Computed values

Ta, (111) film, about 13 Å thick, with Au for the outermost Ta by DFT (PBE) -> density of states within about 0.2 eV of the Fermi level 1.195 states/eV per atom
trigonal AgCu2(11-20) in P-3m1, 5.4 Å film by r2SCAN meta-GGA -> density of states within about 0.2 eV of the Fermi level 0.389 states/eV per atom
ZrSnS2Se2 in Pm, sheet, 1 layer by r2SCAN meta-GGA -> density of states within about 0.2 eV of the Fermi level 0.141 states/eV per atom
hexagonal CCr2O in P-6m2 by AM05 (remark: doubtful) -> density of states within about 0.2 eV of the Fermi level 0.778 states/eV per atom, mean Fermi velocity 3.510 10⁵ m/s
trigonal NbS8Sn3 in P-3m1, two-dimensional crystal, 2 layers by r2SCAN+rVV10 (remark: doubtful: the cells may differ in a second way, such as a distortion that only some of them made, so their differences needn't come from the stated change) -> density of states within about 0.2 eV of the Fermi level 0.326 states/eV per atom
orthorhombic Mo2W(001) in Fmmm, 20.2 Å film by DFT (PBE) -> density of states within about 0.2 eV of the Fermi level 0.733 states/eV per atom
cubic magnesium plumbide(111) in Fm-3m, 12.0 Å film by DFT (PBEsol) -> density of states within about 0.2 eV of the Fermi level 0.078 states/eV per atom
tetragonal Al2CoNi in P4/mmm by DFT-LDA -> density of states within about 0.2 eV of the Fermi level 0.658 states/eV per atom, mean Fermi velocity 3.515 10⁵ m/s, spin polarisation near the Fermi level 4.29 %, largest spin moment on one atom 0.185 μB
B1 indium(III) phosphide(001), 13.7 Å film by RPBE -> density of states within about 0.2 eV of the Fermi level 0.514 states/eV per atom
Nb3VC2N2 in P-6m2, (11-20) surface, 5.4 Å film by DFT (PBE) -> density of states within about 0.2 eV of the Fermi level 0.449 states/eV per atom
L12 Fe3Pt(111) in Pm-3m, 6.4 Å film by DFT (PBEsol) -> density of states within about 0.2 eV of the Fermi level 1.298 states/eV per atom, spin polarisation near the Fermi level -63.29 %, largest spin moment on one atom 2.798 μB
orthorhombic NbSe4W in Pmn21, two-dimensional crystal, 2 layers by PBE+D3(BJ) -> density of states within about 0.2 eV of the Fermi level 0.390 states/eV per atom
tetragonal C4Nb2TaTi in P4mm by r2SCAN+SOC -> density of states within about 0.2 eV of the Fermi level 0.332 states/eV per atom
monoclinic Al8KY(010) in C2/m, 4.3 Å film by DFT-LDA -> density of states within about 0.2 eV of the Fermi level 0.595 states/eV per atom
monoclinic Al4Ni3 in C2/m by DFT-LDA -> density of states within about 0.2 eV of the Fermi level 0.500 states/eV per atom
tetragonal Ge2NiRu(110) in P4/mmm, 4.3 Å film by DFT (PBE) -> density of states within about 0.2 eV of the Fermi level 0.760 states/eV per atom
monoclinic CoGeNiSi in P21 by DFT (PBE) -> density of states within about 0.2 eV of the Fermi level 0.474 states/eV per atom
orthorhombic HfNTi in Cmmm by DFT (PBEsol) -> density of states within about 0.2 eV of the Fermi level 0.452 states/eV per atom
B33 NiZr(010) in Cmcm, 19.7 Å film by DFT-LDA -> density of states within about 0.2 eV of the Fermi level 0.839 states/eV per atom
orthorhombic CoFe3Ni3 in Imm2 by DFT (PBEsol) -> density of states within about 0.2 eV of the Fermi level 1.022 states/eV per atom, spin polarisation near the Fermi level -57.85 %, largest spin moment on one atom 2.540 μB
C14 Mg2Y in P63/mmc, (10-10) surface, 15.6 Å film by DFT (PBEsol) -> density of states within about 0.2 eV of the Fermi level 1.115 states/eV per atom
Na in Pm-3n, (001) surface, 10.8 Å film by DFT (PBE) -> density of states within about 0.2 eV of the Fermi level 0.535 states/eV per atom
marcasite lithium superoxide(001) in Pnnm, 3.9 Å film by DFT (PBEsol) -> density of states within about 0.2 eV of the Fermi level 0.579 states/eV per atom
Ti4CN3 in C2/m, (010) surface, 6.0 Å film by DFT-LDA (remark: doubtful) -> density of states within about 0.2 eV of the Fermi level 0.508 states/eV per atom